DFT results

When Pt2SeBr2 (space group I41/amd, no. 141) is calculated with r2SCAN+rVV10, the net magnetic moment is 0.00 μB per atom. We ran r2SCANh on cubic double perovskite Ba2YBiO6 and found that its net magnetic moment is 0.00 μB per atom. When TaRu3Si (tantalum ruthenium silicide) (space group Cmcm, no. 63) is calculated with PBE, the net magnetic moment is 0.00 μB per atom. When Ba2Eu2Sb2O (space group I4/mmm, no. 139) is calculated with PBE, the net magnetic moment is 2.00 μB per atom. We ran r2SCAN+rVV10 on UO2Cl (space group P21/m, no. 11) and found that its net magnetic moment is 0.00 μB per atom. When potassium germanium bromide (space group P21/m, no. 11) is calculated with r2SCAN, the net magnetic moment is 0.00 μB per atom. We ran r2SCAN+rVV10 on RaBa2Ac2Sb2Se3 (space group R3m, no. 160) and found that its net magnetic moment is 0.00 μB per atom. We ran r2SCAN on stannite Cu2CdSnS4 (space group I-42m) and found that its net magnetic moment is 0.00 μB per atom. We ran r2SCAN+rVV10 on NbNi5I2 (space group I4/mmm) and found that its net magnetic moment is 0.00 μB per atom. We ran r2SCAN on nickel oxide (space group P63/mmc, no. 194) and found that its net magnetic moment is 0.00 μB per atom. When P2NH2S3 (space group P1, no. 1) is calculated with r2SCAN+D4, the net magnetic moment is 0.00 μB per atom. We ran r2SCAN+rVV10 on K2IrAt6 (space group P4/mnc, no. 128) (remark: the magnetic order is undecided) and found that its net magnetic moment is 0.00 μB per atom. We ran PBE on ScCo2B2 (scandium cobalt boride) (space group I4/mmm, no. 139) and found that its net magnetic moment is 0.00 μB per atom. When Ag3CuF5 (silver copper fluoride) (space group P4/mbm, no. 127) is calculated with r2SCAN, the net magnetic moment is 0.00 μB per atom. We ran r2SCAN on LiPd2H2 (lithium palladium hydride) (space group I4/mmm, no. 139) and found that its net magnetic moment is 0.00 μB per atom. We ran PBE on gallium monochloride (space group Cmcm, no. 63) and found that its net magnetic moment is 0.00 μB per atom.